{"formula": "Y₂Fe₂Ga₂C", "sg": "C2/m, no. 12", "xc": "GGA-PBEsol", "shear modulus of elasticity [GPa]": 57, "E [GPa]": 146}